Simulation summary

Calculations on a surface Si atom (bonded to 3 N, and to F of the adsorbate; 1.8 Å below the adsorbate-free surface's top heavy atom) beside reacted hexafluorobutadiene (split into C4F5 (on N) and F (on Si)) on a-Si3N4 with 4.3 NH2 sites and 4.3 NH sites per nm² of surface (adsorbed at an areal density of 0.86/nm²) with r2SCAN on r2SCAN+rVV10 geometries (remark: one small patch, and a learned potential made the glass; the surface is metastable, as it has a lower form; other products may be lower) yield a ground-state QTAIM charge of Si of 3.11 e and a net Bader charge of the core-ionized silicon atom, core-hole charge included of 3.08 e.